Computed values

compound, case, method, remark, result
"SiOₓ glass (x = 1.75, simulated as Si40O70)", one NH3 molecule, transition-state theory on r²SCAN+rVV10, not checked against measurements; the glass is a bond-switching model; uncertain by an order of magnitude or more; a real film may be far more permeable; in some cells a lower path may be missing, "decadic logarithm of the gas permeability coefficient in mol/(m s Pa), low-concentration limit, 200 °C, median of 5 model cells -21.9; decadic logarithm of the gas permeability coefficient in mol/(m s Pa), low-concentration limit, 400 °C, median of 5 model cells -20.1; decadic logarithm of the gas permeability coefficient in mol/(m s Pa), low-concentration limit, 900 °C, median of 5 model cells -18.1"
a-As2Se3, "one H2O molecule, at one cell's bottleneck, centred 2.07 Å from the nearest atom of the undisturbed glass, closest contact H to Se 2.15 Å", transition-state theory on r²SCAN+rVV10, "not checked against measurements; a learned potential made the glass; one of the path's saddles is unconfirmed, so the barrier may be too low; a lower path may be missing; uncertain by an order of magnitude or more; a real film may be far more permeable", base-10 logarithm of the gas permeability of that cell in mol/(m·s·Pa) at 200 °C in the dilute limit -20.4; base-10 logarithm of the gas permeability of that cell in mol/(m·s·Pa) at 400 °C in the dilute limit -18.9
a-GeS2, "one HCl molecule, at one cell's bottleneck, centred 2.34 Å from the nearest atom of the undisturbed glass, closest contact H to S 2.69 Å", transition-state theory on r²SCAN+rVV10, "not checked against measurements; a learned potential made the glass; for the intact gas, which may also react with the glass; the top is approximate, as no saddle converged; uncertain by an order of magnitude or more; a real film may be far more permeable", base-10 logarithm of the gas permeability of that cell in mol/(m·s·Pa) at 200 °C in the dilute limit -19.5; base-10 logarithm of the gas permeability of that cell in mol/(m·s·Pa) at 400 °C in the dilute limit -18.1
a-GeSe2, "one CH4 molecule, at one cell's bottleneck, centred 2.13 Å from the nearest atom of the undisturbed glass, closest contact H to Se 2.56 Å", transition-state theory on r²SCAN+rVV10, not checked against measurements; a learned potential made the glass; uncertain by an order of magnitude or more; a real film may be far more permeable, base-10 logarithm of the gas permeability of that cell in mol/(m·s·Pa) at 25 °C in the dilute limit -30.0; base-10 logarithm of the gas permeability of that cell in mol/(m·s·Pa) at 200 °C in the dilute limit -24.3; base-10 logarithm of the gas permeability of that cell in mol/(m·s·Pa) at 400 °C in the dilute limit -21.4